Computed values

We ran r2SCAN ΔSCF on r2SCAN+rVV10 geometries on a surface Hf atom (bonded to 6 O, and to Cl of the adsorbate; 1.5 Å below the adsorbate-free surface's top heavy atom) beside intact adsorbed GeCl4 on hydroxylated (-111) surface of monoclinic HfO2 with 2.3 terminal and 2.3 bridging OH groups per nm² (adsorption density 0.76 nm⁻²) (remark: its lab check passed, but had no case like this; at best metastable, as a reacted form is lower; less sure for a transition metal in a compound) and found that its Hf 4f7/2 core-level shift with respect to the substrate line is 0.30 eV, its initial-state Hf 4f7/2 chemical shift referenced to the substrate signal is 0.27 eV and its Hf 4f7/2 final-state shift vs. the substrate line is 0.03 eV.